Calculated properties

At the DFT-r2SCAN level, MoP4 (molybdenum tetraphosphide) (C2/c) shows an imaginary part of the interband dielectric function at 0.5 eV of 1.8, an imaginary part of the interband dielectric function at 0.75 eV of 4.3, an imaginary part of the interband dielectric function at 1 eV of 4.3, an imaginary part of the interband dielectric function at 1.25 eV of 5.3, an imaginary part of the interband dielectric function at 1.5 eV of 10 and an imaginary part of the interband dielectric function at 2 eV of 15.

At the r²SCAN+rVV10 level, Br6CaCsDy (P-31c) shows an effective hole mass parallel to the ab plane of 4.2 m₀ and a hole effective mass along c of 9.9 m₀.

According to r²SCAN+rVV10, LiTlPb2I6 (R3) has an average Bader charge of Li of 0.91 e, an average Bader charge of Tl of 0.58 e, an average Bader charge of Pb of 1.03 e and an average Bader charge of I of -0.59 e.

According to DFT-r2SCAN, Li4FeN2 (lithium nitridoferrate(II)) (P-1) has a formation energy of -0.4 eV/atom.